compound & symmetry & method & result \\
\hline
Na3Ca2MoO6 & C2/m & r2SCAN+U & magnetic moment 0.00 μB/atom \\
Ca$_3$Ag$_2$Al intermetallic & No. 123 & DFT (r2SCAN) & bare conduction-electron plasma energy E$_p$ 5.34 eV; smallest principal Drude plasma energy ħω_p 4.48 eV; energy of the lowest-lying plasmon 10.47 eV; plasmonic quality factor −ε$_1$/ε$_2$ at 633 nm 0.75; total solar absorptance of an opaque surface 32 %; luminous transmittance of a 10 nm thick film 46 % \\
magnesium zirconium tantalum nitride (Mg$_2$ZrTa$_3$N$_6$) & No. 12 & DFT (r2SCAN) & absorption cross section per unit volume of a small sphere in water from 400 to 700 nm 27 μm²/μm³; absorption cross section per unit volume of a small sphere in water from 700 to 1350 nm 6.0 μm²/μm³ \\
strontium lanthanum copper antimonide (SrLaCu$_2$Sb$_2$) & No. 164 & r2SCAN+rVV10 & Sr 4d partial density of states at the Fermi level per eV per Sr atom 0.38; La 5d partial density of states at the Fermi level per eV per La atom 1.18; La 4f partial density of states at the Fermi level per eV per La atom 0.079; Cu 3d partial density of states at the Fermi level per eV per Cu atom 0.040; Sb 5s partial density of states at the Fermi level per eV per Sb atom 0.002; Sb 5p partial density of states at the Fermi level per eV per Sb atom 0.095 \\
half-Heusler MgPtSb & - & DFT (r2SCAN) & absorption cross section per unit volume of a small sphere in water from 400 to 700 nm 26 μm²/μm³; absorption cross section per unit volume of a small sphere in water from 700 to 1350 nm 7.5 μm²/μm³ \\
scandium gold arsenide (ScAuAs$_2$) & No. 129 & DFT (r2SCAN) & reflectance at 450 nm 53 %; reflectance at 550 nm 52 %; reflectance at 633 nm 57 %; reflectance at 650 nm 58 % \\
Mg$_2$ZrPt intermetallic & No. 216 & DFT (r2SCAN) & per-atom electron population of the occupied Zr(4d) states 3.7; occupied Zr 4d band center relative to the valence band maximum -1.69 eV; per-atom electron population of the occupied Pt(5d) states 9.0; occupied Pt 5d band center relative to the valence band maximum -3.40 eV \\
gold tin fluoride (Au$_2$SnF$_8$) & No. 2 & r2SCAN+rVV10 & conduction-band effective mass 4.70 m₀ \\